First-principles data

| Compound | Symmetry | Method | Remark | Enthalpy of mixing ΔH_mix from the P4/mbm end members Nb3B2 and Ta3B2 [meV atom⁻¹] |
|---|---|---|---|---|
| tetragonal Ta2NbB2 | P4/mbm | rSCAN | doubtful: it includes the strain energy of another functional's geometry | 3.363 |